| formula | system | method | remark | quadrupole coupling C_Q of ¹⁷O [MHz] |
|---|---|---|---|---|
| non-crystalline InGaZnO₄ formed by cooling at 270 kelvin per picosecond | O atom (bonded to 2 Ga and 1 Zn; 2.39 Å from the defect) at interstitial H (charge -1; as H on metal; nearest metals Ga at 1.8 Å, Zn at 1.8 Å, Zn at 2.0 Å, Ga at 2.7 Å and In at 3.5 Å) | HSE06 on r2SCAN geometries | such values missed their lab check; a learned potential made the glass; usually not the lowest form at this charge | 4.62 |